Relaxed structures from a DFT study of S on N's site next to a vacancy of N in GaN (P63mc)

They can include metastable forms, forms that only their symmetry keeps from distorting, and reference structures, such as a clean host or a free molecule. Many lattices were held, and may come from another functional. Learned potentials proposed many of the starting structures, and made any amorphous part.

A supercell with the defect (36 Ga, 34 N and 1 S atoms, charge +1, net moment 1 μB), relaxed in r2SCAN:
71
Lattice="-7.9599 2.7574 5.1846 7.9599 -2.7574 5.1846 4.7759 8.2721 5.1846" pbc="T T T"
N 0.045 1.785 1.947
Ga -1.583 0.939 2.588
Ga 1.62 0.85 2.597
N 6.375 -1.828 4.548
N -1.582 0.937 4.535
N 4.766 0.904 4.506
N 1.605 0.903 4.551
N -3.198 3.675 4.587
N 0.049 3.669 4.601
N 3.214 3.662 4.601
Ga 4.78 -0.923 5.18
Ga -3.18 1.82 5.192
Ga 0.013 1.819 5.196
Ga 3.191 1.819 5.198
Ga -1.574 4.591 5.161
Ga 1.631 4.605 5.222
Ga 4.788 4.602 5.191
Ga 3.182 7.355 5.16
N 4.751 -0.954 7.133
N -3.163 1.825 7.13
N -0.001 1.829 7.14
N -4.762 4.543 7.137
N -1.575 4.592 7.132
N 7.965 4.648 7.121
N -0.015 7.34 7.112
N 6.369 7.316 7.131
N 3.164 7.375 7.115
N 3.16 1.835 7.156
S 6.524 1.791 7.16
N 1.618 4.617 7.154
N 4.75 4.623 7.151
Ga -3.17 3.652 7.734
Ga 0.039 3.672 7.734
Ga 9.547 3.67 7.688
Ga -1.626 6.45 7.723
Ga -1.587 0.917 7.785
Ga 1.562 0.897 7.783
Ga 3.18 3.679 7.805
Ga -4.843 6.357 7.837
Ga 1.586 6.457 7.764
Ga 4.744 6.468 7.774
Ga 7.984 6.469 7.781
Ga -0.024 9.159 7.77
Ga 4.6 0.799 7.869
Ga 8.481 0.761 7.889
Ga 6.366 3.922 7.875
N 1.593 0.915 9.727
N 0.05 3.677 9.697
N 9.556 3.653 9.666
N 4.768 6.437 9.726
N 7.967 6.434 9.727
N -1.59 6.469 9.676
N 1.589 6.495 9.704
N -3.185 9.191 9.733
N -0.002 9.206 9.718
N 3.151 3.692 9.771
N 6.35 3.708 9.781
Ga -1.581 4.602 10.087
Ga 0.013 1.839 10.37
Ga 3.162 1.843 10.389
Ga 4.734 4.613 10.402
Ga 7.982 4.596 10.356
Ga 1.58 4.682 10.375
Ga 6.367 7.337 10.373
Ga -0.012 7.378 10.351
Ga 3.193 7.378 10.359
Ga -1.595 10.11 10.365
N 4.68 4.578 12.344
N 6.352 7.33 12.323
N 3.192 7.358 12.309
Ga 4.756 6.422 12.971

A supercell with the defect (36 Ga, 34 N and 1 S atoms, charge +1, net moment 1 μB), relaxed in HSE06:
71
Lattice="-7.9599 2.7574 5.1846 7.9599 -2.7574 5.1846 4.7759 8.2721 5.1846" pbc="T T T"
N 0.042 1.781 1.948
Ga -1.585 0.937 2.588
Ga 1.62 0.852 2.596
N 6.375 -1.829 4.549
N -1.583 0.936 4.537
N 4.768 0.905 4.507
N 1.605 0.903 4.552
N -3.199 3.674 4.587
N 0.046 3.667 4.607
N 3.215 3.662 4.603
Ga 4.781 -0.922 5.18
Ga -3.181 1.82 5.192
Ga 0.012 1.816 5.198
Ga 3.191 1.818 5.198
Ga -1.576 4.592 5.161
Ga 1.63 4.604 5.219
Ga 4.789 4.602 5.191
Ga 3.183 7.355 5.161
N 4.75 -0.953 7.135
N -3.163 1.825 7.131
N 0 1.828 7.141
N -4.762 4.542 7.137
N -1.577 4.592 7.133
N 7.963 4.651 7.123
N -0.014 7.342 7.113
N 6.368 7.318 7.132
N 3.166 7.374 7.116
N 3.161 1.833 7.158
S 6.524 1.792 7.159
N 1.618 4.615 7.153
N 4.753 4.624 7.153
Ga -3.171 3.651 7.733
Ga 0.039 3.67 7.729
Ga 9.546 3.685 7.693
Ga -1.623 6.451 7.722
Ga -1.586 0.919 7.785
Ga 1.562 0.897 7.783
Ga 3.182 3.679 7.801
Ga -4.832 6.353 7.839
Ga 1.587 6.457 7.76
Ga 4.745 6.469 7.773
Ga 7.984 6.471 7.78
Ga -0.025 9.159 7.771
Ga 4.598 0.798 7.871
Ga 8.472 0.751 7.898
Ga 6.367 3.925 7.876
N 1.593 0.915 9.728
N 0.047 3.677 9.695
N 9.555 3.654 9.67
N 4.767 6.438 9.727
N 7.967 6.435 9.727
N -1.59 6.468 9.676
N 1.588 6.495 9.702
N -3.185 9.19 9.733
N -0.003 9.205 9.719
N 3.153 3.691 9.769
N 6.351 3.709 9.78
Ga -1.581 4.602 10.082
Ga -0.011 7.377 10.35
Ga 0.013 1.838 10.37
Ga 3.161 1.842 10.389
Ga 4.734 4.614 10.402
Ga 7.981 4.598 10.357
Ga 1.58 4.681 10.356
Ga 6.366 7.337 10.373
Ga 3.192 7.376 10.359
Ga -1.595 10.11 10.365
N 4.683 4.579 12.344
N 6.352 7.331 12.324
N 3.191 7.36 12.31
Ga 4.755 6.422 12.97

A supercell with the defect (36 Ga, 34 N and 1 S atoms, charge +1, net moment 1 μB), relaxed in PBEsol:
71
Lattice="-7.9599 2.7574 5.1846 7.9599 -2.7574 5.1846 4.7759 8.2721 5.1846" pbc="T T T"
N 0.043 1.785 1.946
Ga -1.584 0.94 2.589
Ga 1.619 0.852 2.596
N 6.374 -1.829 4.548
N -1.582 0.937 4.536
N 4.765 0.905 4.505
N 1.605 0.904 4.551
N -3.198 3.674 4.587
N 0.05 3.67 4.599
N 3.213 3.664 4.598
Ga 4.78 -0.922 5.18
Ga -3.181 1.819 5.192
Ga 0.012 1.819 5.195
Ga 3.19 1.82 5.196
Ga -1.574 4.592 5.157
Ga 1.63 4.606 5.222
Ga 4.788 4.602 5.191
Ga 3.182 7.355 5.162
N 4.751 -0.954 7.132
N -3.163 1.824 7.13
N 0 1.829 7.139
N -4.762 4.543 7.136
N -1.575 4.591 7.129
N 7.964 4.648 7.122
N -0.015 7.341 7.114
N 6.368 7.317 7.13
N 3.164 7.375 7.116
N 3.161 1.836 7.154
S 6.528 1.789 7.161
N 1.618 4.617 7.155
N 4.749 4.623 7.151
Ga -3.169 3.652 7.733
Ga 0.039 3.671 7.732
Ga 9.546 3.674 7.695
Ga -1.624 6.449 7.723
Ga -1.587 0.917 7.785
Ga 1.563 0.897 7.782
Ga 3.18 3.679 7.805
Ga -4.836 6.358 7.834
Ga 1.586 6.457 7.766
Ga 4.745 6.469 7.774
Ga 7.984 6.47 7.782
Ga -0.024 9.159 7.772
Ga 4.6 0.8 7.869
Ga 8.485 0.761 7.887
Ga 6.365 3.923 7.875
N 1.593 0.915 9.726
N 0.047 3.675 9.696
N 9.555 3.655 9.671
N 4.768 6.438 9.726
N 7.967 6.435 9.727
N -1.591 6.469 9.676
N 1.588 6.492 9.709
N -3.185 9.191 9.733
N -0.003 9.205 9.719
N 3.152 3.691 9.771
N 6.35 3.709 9.781
Ga -1.583 4.602 10.089
Ga 0.011 1.837 10.37
Ga 3.162 1.841 10.389
Ga 4.735 4.614 10.402
Ga 7.98 4.598 10.358
Ga 1.578 4.676 10.371
Ga 6.366 7.337 10.373
Ga -0.012 7.376 10.353
Ga 3.192 7.376 10.361
Ga -1.595 10.11 10.366
N 4.683 4.579 12.343
N 6.353 7.33 12.323
N 3.192 7.357 12.31
Ga 4.757 6.422 12.971

A supercell with the defect (36 Ga, 34 N and 1 S atoms, charge +1, net moment 1 μB), relaxed in RPBE:
71
Lattice="-7.9599 2.7574 5.1846 7.9599 -2.7574 5.1846 4.7759 8.2721 5.1846" pbc="T T T"
N 0.044 1.79 1.946
Ga -1.582 0.943 2.587
Ga 1.62 0.85 2.597
N 6.375 -1.829 4.547
N -1.582 0.939 4.534
N 4.765 0.905 4.508
N 1.606 0.904 4.552
N -3.197 3.678 4.588
N 0.049 3.672 4.593
N 3.212 3.665 4.595
Ga 4.781 -0.922 5.179
Ga -3.181 1.821 5.19
Ga 0.013 1.821 5.194
Ga 3.191 1.822 5.196
Ga -1.572 4.591 5.156
Ga 1.63 4.606 5.224
Ga 4.787 4.602 5.192
Ga 3.178 7.352 5.156
N 4.752 -0.952 7.131
N -3.162 1.824 7.129
N -0.003 1.829 7.14
N -4.763 4.547 7.137
N -1.572 4.59 7.131
N 7.967 4.64 7.121
N -0.014 7.338 7.111
N 6.37 7.313 7.13
N 3.16 7.377 7.113
N 3.162 1.842 7.156
S 6.531 1.789 7.162
N 1.618 4.617 7.156
N 4.745 4.62 7.151
Ga 9.544 3.634 7.673
Ga -3.169 3.653 7.733
Ga 0.041 3.672 7.74
Ga -1.626 6.45 7.72
Ga -1.589 0.911 7.784
Ga 1.563 0.898 7.781
Ga 3.176 3.682 7.816
Ga -4.842 6.367 7.828
Ga 1.586 6.455 7.771
Ga 4.742 6.47 7.77
Ga 7.987 6.463 7.781
Ga -0.023 9.158 7.769
Ga 4.602 0.803 7.868
Ga 8.492 0.772 7.879
Ga 6.364 3.922 7.874
N 1.593 0.916 9.725
N 9.555 3.646 9.656
N 0.055 3.68 9.707
N 4.768 6.439 9.723
N 7.968 6.432 9.726
N -1.592 6.471 9.675
N 1.589 6.491 9.713
N -3.185 9.191 9.734
N -0.002 9.206 9.716
N 3.144 3.697 9.783
N 6.348 3.708 9.782
Ga -1.582 4.603 10.089
Ga 0.012 1.839 10.37
Ga 3.161 1.844 10.39
Ga 4.734 4.616 10.401
Ga 7.986 4.593 10.352
Ga 1.576 4.684 10.419
Ga 6.368 7.336 10.371
Ga -0.013 7.378 10.352
Ga 3.194 7.378 10.36
Ga -1.595 10.112 10.365
N 4.68 4.582 12.343
N 3.188 7.349 12.309
N 6.353 7.33 12.321
Ga 4.757 6.424 12.972
